Computed values

r2SCAN+rVV10 gives Ba4P2Pd (space group I-42d) a compression modulus of 34 GPa.

r2SCAN+U gives F6LiW (space group P-1) a ΔE_hull of 0.0 meV/atom and a density of 4.92 g/cm³.

r2SCAN+U gives Cl6CoPdRb2 (space group R-3m) a conduction-band density-of-states effective mass of 0.73 m_e, a 300 K effective density of conduction-band states N_C of 1.6e+19 cm^-3, an energy offset of the next same-spin conduction band of 1.33 eV, a ΔE from CBM to opposite-spin CBM of 2.00 eV, a hole mass of 2.2 m_e and an effective hole mass for density of states calculations of 4.7 m_e.

DFT-r2SCAN gives VRh4Pt3 (space group I4/mmm) a V 3d orbital occupancy per atom of 3.7, a centroid of the occupied V 3d PDOS (E_F = 0) of -2.58 eV, a Rh 4d orbital occupancy per atom of 8.2, a centroid of the occupied Rh 4d PDOS (E_F = 0) of -2.97 eV, a Pt 5d orbital occupancy per atom of 8.8 and a centroid of the occupied Pt 5d PDOS (E_F = 0) of -3.94 eV.

DFT-r2SCAN gives monazite-type CrO4Sr a calculated smallest valence-to-conduction band separation at the same k-point of 3.15 eV.

DFT-HSE06 gives SrIn2S4 (space group Cccm) a calculated band gap of 3.26 eV.

DFT-r2SCAN predicts that Sc3Sn2Zn4 (space group C2/m) has a density of electronic states at ε_F of 0.47 per eV per atom.

DFT-r2SCAN predicts that La2Cu5Al12 (space group R-3m) has a La 5d orbital occupancy per atom of 2.5, a centroid of the occupied La 5d PDOS (E_F = 0) of -2.72 eV, a La 4f orbital occupancy per atom of 0.2, a centroid of the occupied La 4f PDOS (E_F = 0) of -1.28 eV, a Cu 3d orbital occupancy per atom of 9.7 and a centroid of the occupied Cu 3d PDOS (E_F = 0) of -3.96 eV.